First-principles data

[WC] TaPt in #63 (remark: doubtful: it includes the strain energy of another functional's geometry): energy per atom referenced to the P4/mmm structure = 100.1 meV atom⁻¹
[hybrid DFT (HSE06)] PtNiCu2 in I-4m2 (remark: doubtful: it includes the strain energy of another functional's geometry): energy per atom referenced to the P4/mmm structure = 18.20 meV atom⁻¹
[hybrid DFT (HSE06)] Nb₃Ru in #225 (remark: doubtful: it includes the strain energy of another functional's geometry): energy per atom referenced to the P4/mmm structure = 26.38 meV atom⁻¹
[PET-OMat-S (machine-learned potential)] NiAu₃ in #139: energy per atom referenced to the P4/mmm structure = 31.17 meV atom⁻¹